La₃YSb₃Bi in No. 71 by GGA-PBEsol → energy of mixing from La4Sb3Bi and Y4Sb3Bi in the I4/mmm structure 16.49 meV/atom